First-principles data

We ran revTPSS on chromous chloride in Pnn2 and found that its total magnetic moment per atom is 0.00 μ_B/atom. When Cr1 Mg1 O3 in Pm-3m is calculated with PBE, the total magnetic moment per atom is 0.40 μ_B/atom. We ran PBE on Ag1 Br2 Mn1 in R3m and found that its total magnetic moment per atom is 1.05 μ_B/atom. We ran WC on a 2D form of Pd1 S6 Ta1 V1 and found that its total magnetic moment per atom is 0.21 μ_B/atom. When As1 Ca1 Fe2 P1 in P3m1 (pressurized to 4 GPa) is calculated with LDA, the total magnetic moment per atom is 0.00 μ_B/atom. We ran PBE+D3(BJ) on S1 Se1 V1 in P3m1 (biaxial ε∥ = -1%, (0001) plane) and found that its total magnetic moment per atom is 0.26 μ_B/atom. We ran r2SCAN on Cu1 Rh1 in Pmma and found that its total magnetic moment per atom is 0.47 μ_B/atom. We ran LDA on S8 Ti3 V1 in P2/m (with the lattice vectors of Hf3VS8) and found that its total magnetic moment per atom is 0.09 μ_B/atom. When Co1 Fe6 Ni1 in Amm2 (biaxial ε∥ = -0.5%, (001) plane) is calculated with vdW-DF, the total magnetic moment per atom is 2.15 μ_B/atom. When VNbTe4 in P-6m2 is calculated with LDA, the total magnetic moment per atom is 0.13 μ_B/atom. We ran PBE on Al1 Fe1 La2 O6 in R-3 (biaxial ε∥ = -0.8%, (0001) plane) and found that its total magnetic moment per atom is 0.50 μ_B/atom. We ran r2SCAN on Ag2 F7 Mn2 in Imma and found that its total magnetic moment per atom is 0.82 μ_B/atom. When K2CuFeF6 in P4/mmm is calculated with PBEsol, the total magnetic moment per atom is 0.46 μ_B/atom. We ran LDA (VWN) on L10 NiFe in P4/mmm (+1% uniaxial strain along [100]) and found that its total magnetic moment per atom is 1.55 μ_B/atom. Experimentally, unstrained Fe0.5Ni0.5 (alloy, Fm-3m) has a saturation moment per atom of 1.56 μB (single crystal, 300 K, disordered, volume magnetization). We ran PBE+D3(BJ) on Se4 Ta1 V1 in P-6m2 (biaxial ε∥ = +1.6%, (0001) plane) and found that its total magnetic moment per atom is 0.15 μ_B/atom. When Nb1 S2 Se2 V1 in P3m1 (with the lattice vectors of MoNbS2Se2) is calculated with PBE, the total magnetic moment per atom is 0.15 μ_B/atom. We ran PBEsol on Fe4 In1 Li1 O8 in F-43m (remark: not the ground state; doubtful) and found that its total magnetic moment per atom is 1.17 μ_B/atom. When TiVO3 in R3c is calculated with LDA (remark: not the ground state), the total magnetic moment per atom is 0.24 μ_B/atom. When Co1 O4 Sb2 in P42/mbc is calculated with r2SCAN, the total magnetic moment per atom is 0.00 μ_B/atom. We ran PBE on Fe2 Ni5 Pd1 Pt4 in Pmm2 and found that its total magnetic moment per atom is 0.91 μ_B/atom. When MnTe in Cmcm is calculated with MS2, the total magnetic moment per atom is 0.00 μ_B/atom. When manganese monoxide in I-4m2 (biaxial ε∥ = +1.5%, (001) plane) is calculated with LDA, the total magnetic moment per atom is 0.00 μ_B/atom. When F11 K1 Ni1 Zr2 in P-1 is calculated with r2SCAN, the total magnetic moment per atom is 0.13 μ_B/atom. We ran r2SCAN on Cs2 F7 Rb1 V1 in P4/mbm and found that its total magnetic moment per atom is 0.09 μ_B/atom.